PET-OMat-S+D3(BJ) (machine-learned potential) run on GaAlP2 (space group R3m), neutral Al vacancy, 28-atom cell, from the pure elements finished: formation energy = 3.0 eV